Computed values

Compound, Case, Method, Remark, Result
Ga incorporated on Ge or Si sites at the boundary between the Si₀.₅Ge₀.₅ layer and the underlying Si(001), impurity sheet density 1.69×10¹⁴ cm⁻², hybrid DFT (HSE06), the alloy is an ordered stand-in, energy with respect to the main interfacial site when replacing Si in the silicon interior 0.31 eV; energy at the Ge site in the second atomic layer of Si₀.₅Ge₀.₅ relative to the main interface site 0.06 eV; energy at the Si site in the second atomic layer of Si₀.₅Ge₀.₅ relative to the main interface site 0.00 eV; energy at the Si site in bulk Si₀.₅Ge₀.₅ relative to the main interface site -0.06 eV
PtSi(110)/Si₀.₅Ge₀.₅(111) interface with P substituted for Ge or Si, impurity sheet density 1.25×10¹⁴ cm⁻², DFT (r2SCAN), a lone dopant may differ; an idealized interface; this method failed its lab check, energy on the Si site in the first atomic layer of PtSi relative to the main interface site 0.00 eV; energy at the Si site in bulk PtSi relative to the main interface site 1.86 eV
Se incorporated on Ge or Si sites at the boundary between the Ge layer and the underlying Si(110), impurity sheet density 1.59×10¹⁴ cm⁻², DFT (r2SCAN), -, energy at the substitutional site in the second Ge atomic layer relative to the main interface site 0.00 eV; energy with respect to the main interfacial site when replacing Ge in the germanium interior -0.04 eV
B_Si at the TiSi(001)/Si(111) interface, impurity sheet density 1.95×10¹⁴ cm⁻², DFT (r2SCAN), another sort of site lies lower; the contact is strongly strained; a lone dopant may differ; an idealized interface; this method failed its lab check, "energy with respect to the main interfacial site when replacing Si in the silicon interior 0.70 eV; substitutional dopant energy in the sixth silicon atomic layer from the interface, referenced to the primary interface site 0.55 eV; ΔE (substituting for Si in Si atomic layer 3, relative to the main interface site) 0.34 eV; energy at the substitutional site in the second Si atomic layer relative to the main interface site 0.00 eV; relative energy E_rel on a lattice site in the 1st atomic plane of Si (main interface site taken as zero) 0.14 eV; energy on the Si site in the first atomic layer of TiSi relative to the main interface site 0.24 eV"
La substituting for Ni at the NiSi₀.₅Ge₀.₅(101̄)/Si₀.₅Ge₀.₅(111) interface, impurity sheet density 1.88×10¹⁴ cm⁻², DFT (r2SCAN), another sort of site lies lower; a lone dopant may differ; an idealized interface; this method failed its lab check, "relative energy of the impurity substituting for Ni at the interface, referenced to the main interface site 0.37 eV; relative energy of the impurity substituting for Ge at the interface, referenced to the main interface site 0.03 eV; energy at the Ni site in the second atomic layer of NiSi₀.₅Ge₀.₅ relative to the main interface site 0.00 eV; energy at the Ni site in bulk NiSi₀.₅Ge₀.₅ relative to the main interface site 3.36 eV; energy at the Ge site in bulk NiSi₀.₅Ge₀.₅ relative to the main interface site 2.66 eV"
substitutional P on the Ge site at the GeO₂/Ge(001) interface, impurity sheet density 1.55×10¹⁴ cm⁻², DFT (r2SCAN), a nearly equal site gives another shift; energies inside the insulator are largely the cost of charging the slab; an idealized interface; this method failed its lab check, "energy with respect to the main interfacial site when replacing Ge in the germanium interior 1.53 eV; substitutional dopant energy in the sixth germanium atomic layer from the interface, referenced to the primary interface site 1.54 eV; ΔE (substituting for Ge in Ge atomic layer 3, relative to the main interface site) 1.56 eV; relative energy E_rel on a lattice site in the 1st atomic plane of Ge (main interface site taken as zero) 1.15 eV; relative energy of the impurity substituting for Ge at the interface, referenced to the main interface site 0.00 eV; energy at the Ge site in bulk GeO₂ relative to the main interface site 0.54 eV"
Si(001)/CoSi₂(001) heterointerface of the sevenfold type with Te atoms occupying Si sites, impurity sheet density 1.69×10¹⁴ cm⁻², DFT (r2SCAN), the contact is strongly strained; a lone dopant may differ; an idealized interface; this method failed its lab check, "energy with respect to the main interfacial site when replacing Si in the silicon interior 1.08 eV; energy at the substitutional site in the seventh Si atomic layer relative to the main interface site 1.04 eV; ΔE (substituting for Si in Si atomic layer 3, relative to the main interface site) 0.38 eV; energy at the substitutional site in the second Si atomic layer relative to the main interface site 0.46 eV; relative energy E_rel on a lattice site in the 1st atomic plane of Si (main interface site taken as zero) 0.26 eV; energy at the Si site in the second atomic layer of CoSi₂ relative to the main interface site 0.00 eV"
Se-on-As or Se-on-P substitutional defect at the interface of In₀.₅Al₀.₅As on (001) InP, impurity sheet density 1.43×10¹⁴ cm⁻², hybrid DFT (HSE06), -, energy at the P site in bulk InP relative to the main interface site 0.00 eV; energy on the P site in the fourth atomic layer of InP relative to the main interface site 0.00 eV; energy at the P site in the second atomic layer of InP relative to the main interface site 0.00 eV; energy at the As site in bulk In₀.₅Al₀.₅As relative to the main interface site 0.09 eV